Simulation summary

compound & symmetry & method & K$_{0}$ [GPa] \\
\hline
CoRh$_{3}$O$_{6}$ & #4 & r2SCAN & 266 \\
BaI$_{2}$ & #225 & r2SCAN & 21 \\
IrB$_{3}$S$_{3}$ & #36 & r2SCAN & 168 \\
Cs$_{2}$SbF$_{5}$ & #63 & r2SCAN & 22 \\
PdPtCu & #107 & r2SCAN & 205 \\